Simulation summary

Calculations on a Zn atom (bonded to 3 O; to 4 O without the defect; 2.48 Å from the defect) at an O vacancy (charge 0; the missing O was bonded to 1 Ga and 3 Zn; nearest metals Ga at 1.6 Å, Zn at 1.7 Å, Zn at 2.5 Å, Zn at 2.6 Å and Zn at 3.7 Å) in reduced-density amorphous InGaZnO₄ (ρ = 5.24 g cm⁻³) with r2SCAN meta-GGA (remark: such values missed their lab check; a learned potential made the glass) yield a ⁶⁷Zn quadrupolar coupling constant C_Q of 52.3 MHz and an asymmetry η_Q of the quadrupole coupling tensor of 0.19.